First-principles data

r²SCAN+rVV10 gives IrTeI (Pmmn) a magnetic moment of 0.0 μB per atom.

r2SCAN predicts that ordered Hg0.5Cd0.5Te (P-4m2) has an electronic permittivity by r2SCAN of 10.74.

r2SCAN predicts that Ti6IrZn(321) surface (Pm-3) has a surface energy of 2.1 J/m².

r2SCAN gives the (210) surface of vysotskite (palladium sulfide) a surface energy of 1.0 J/m².

r2SCAN predicts that a neutral Zn vacancy in B2 LuZn (Pm-3m) (Zn-rich) has a formation energy of 1.6 eV.

the study of doping limits (r²SCAN, against HSE06's band edges) gives Tm3Ag3Sb4 (I-43d) a n-type doping limit below the conduction-band bottom of 0.42 eV and a p-type doping limit above the valence-band top of -0.24 eV.

GW (G0W0 from r²SCAN) predicts that CaAs2O6 (P-31m) (start: r²SCAN) has a calculated band gap of 6.8 eV.

r2SCAN gives TaWN2 (P-6m2) a magnetic moment of 0.0 μB per atom.

Boltzmann equation in r²SCAN predicts that CrB-type HfAl (temperature: 300) (remark: without scattering by electrons; metallic, and in good metals electrons carry most of the heat; the lattice part leaves out scattering by electrons, so may be too high) has a mean lattice thermal conductivity at 300 K by the Boltzmann equation in r2SCAN of 18.76 W/(m K), a lattice thermal conductivity in its worst direction at 300 K by the Boltzmann equation in r2SCAN of 11.38 W/(m K) and a ratio of the best direction's lattice thermal conductivity to the worst's at 300 K by the Boltzmann equation in r2SCAN of 2.41.

r2SCAN predicts that Sc3Ni2 (P-1) has a spin polarisation of the current, negative for the minority spin of 0.00 %, a lowest plasma frequency of any direction of 1.61 eV, a highest plasma frequency of any direction of 1.98 eV, a resistivity times mean free path of 23.9 10⁻¹⁶ Ω m², a resistivity times mean free path, along the best axis of 19.2 10⁻¹⁶ Ω m² and a resistivity times mean free path, along the worst axis of 29.0 10⁻¹⁶ Ω m².

the study of adsorption in HSE06+D4 (starting from r²SCAN's structures) predicts that SrRh2As2(001) surface (I4/mmm) has an adsorption energy of H by HSE06+D4 of 0.45 eV, an adsorption energy of CO by HSE06+D4 of -0.65 eV and an adsorption energy of H less that of CO by HSE06+D4 of 1.09 eV.

a search for surface states (r²SCAN) predicts that Dy2TeS2 (Pnma) (remark: 4f levels left out) has a calculated part of the gap that surface states fill of 0.33 eV, a calculated reach of filled surface states into the gap of 0.33 eV and a calculated reach of empty surface states into the gap of 0.00 eV.